First-principles data

[GGA-PBEsol] Zr4Ru7Ge6 (space group Im-3m), neutral ruthenium antisite on the germanium site, 34 atoms per supercell: DOS near EF (about ±0.4 eV) = 0.602 states/eV per atom
[LDA] SiBiTe3, nanosheet: electron affinity (EA) = 4.28 eV
[PET-OMAD-S (machine-learned potential)] Zr2Ta2Se7S (space group P-3m1), middle pair (remark: doubtful: it includes the strain energy of another functional's geometry): pair interaction energy E_int (negative values indicate attraction) = 0.016 eV
[LDA] GaAlP2 (space group C2), neutral phosphorus antisite on the gallium site (site 1 of 4), 32-atom cell, chemical potentials of the pure elements (remark: doubtful: it includes the strain energy of another functional's geometry): E_form = 2.48 eV
[HSE06] RuAl6Si2(10-10) slab (space group P-62m), film thickness 5.8 Å: DOS near EF (about ±0.2 eV) = 0.249 states/eV per atom
[r²SCAN] Ba2Sr2Au2O (space group I4/mmm): mean atomic volume = 31.8 Å3/atom
[GGA-PBEsol] MgCN2(010) slab (space group Pnma), film thickness 4.9 Å: VBM depth below vacuum = 5.15 eV
[GGA-PBEsol] Ba3SSe2 (space group P-3m1), neutral sulfur antisite on the selenium site, 24 atoms per supercell: computed largest energy gap near the Fermi level = 1.834 eV, computed electronic gap between occupied and empty levels = 1.834 eV
[r²SCAN] CdHgZnTe3 (space group P3m1): computed band gap = 0.53 eV
[HSE06] AgIn5S4Se4 (space group P-42m), neutral sulfur antisite on the selenium site, 28 atoms per supercell: computed largest energy gap near the Fermi level = 1.195 eV, computed electronic gap between occupied and empty levels = 1.195 eV
[HSE06] MgB2S4(101) slab (space group I4/m), film thickness 12.3 Å: computed band gap = 3.38 eV
[HSE06] Sc4RhPd2Au (space group R-3m), neutral Rh vacancy, 32-atom cell: DOS near EF (about ±0.4 eV) = 0.489 states/eV per atom
[sX-LDA] Zn2CdHgAs8 (space group C222) (remark: doubtful): computed band gap = 0.48 eV
[HSE06] TaW4S9Te (space group R3m), neutral vacant sulfur site (site 6 of 9), 45 atoms per supercell: DOS near EF (about ±0.4 eV) = 0.062 states/eV per atom
[HSE06] Ca2Pt4NiGe3 (space group P-4m2), neutral interstitial carbon atom, 30-atom cell, chemical potentials of the pure elements (remark: doubtful: it includes the strain energy of another functional's geometry): E_form = 2.40 eV
[r²SCAN] Pt6Cu5Sb (space group Immm): unit-cell parameter a = 3.992 Å, unit-cell edge length b = 7.125 Å, c-axis lattice parameter = 11.94 Å, D_calc = 15.74 g cm⁻³, average distance from each atom to its closest neighbor = 2.610 Å, shortest interatomic contact = 2.572 Å